Simulation summary

At the HSE06 level, As at the Se position in Cs2Li2ZrSe4 (No. 21) (1/16 substitution) shows a calculated largest spacing between adjacent energy levels near the Fermi level of 1.702 eV, a calculated HOMO-LUMO gap of 1.434 eV, a total spin moment per cell of 1 Bohr magnetons and a largest on-site spin moment of 0.441 Bohr magnetons.

According to r2SCAN, neutral interstitial Cu in Mg2TiSiN4 (No. 31) (cell size N_atoms = 32) has a calculated largest spacing between adjacent energy levels near the Fermi level of 2.715 eV and a calculated HOMO-LUMO gap of 0.000 eV.

According to rVV10, neutral antisite Se on the S sublattice (site 2 of 7) in TaW3S7Se (No. 6) (24-atom supercell, elemental reference states) has a defect formation enthalpy ΔHf of 0.63 eV.

According to r2SCAN+SOC, Ti at the Zr position in Zr2Rh2Ag (No. 127) (1/12 substitution) has a DOS near EF (about ±0.4 eV) of 0.638 states/eV per atom.